Computed values

When Ir3Pt19Cu2Si12 in P-42m is calculated with r2SCAN meta-GGA, the B_0 is 226 GPa.
When KBa15Fe8S32 in Cm is calculated with HSE06 hybrid DFT, the calculated E_gap is 0.0 eV.
We ran r2SCAN+rVV10 on NaSiB3 in R-3m and found that its theoretical density is 2.37 g/cm^3, its decomposition energy (negative if stable) is -59 meV/atom and its cohesive energy per atom is 5.11 eV atom⁻¹.
We ran r2SCAN meta-GGA on BaLaCuS3 in Pnma and found that its theoretical density is 5.07 g/cm^3, its decomposition energy (negative if stable) is -52 meV/atom and its cohesive energy per atom is 5.12 eV atom⁻¹.
We ran r2SCAN meta-GGA on ScHf5Pd16Si7 in I4mm and found that its shear modulus G is 74 GPa and its elastic modulus is 197 GPa.
When TiMoCoSi2 in Imm2 is calculated with r2SCAN meta-GGA, the theoretical density is 6.50 g/cm^3, the decomposition energy (negative if stable) is 49 meV/atom, the cohesive energy per atom is 5.46 eV atom⁻¹ and the DOS at E_F is 0.57 per eV per atom.
When La5Ir2O12 in C2/m is calculated with HSE06 hybrid DFT, the calculated smallest direct gap is 0.83 eV.
We ran HSE06 hybrid DFT on InAlS3 in P6_1 and found that its mean atomic volume is 24 Å^3/atom.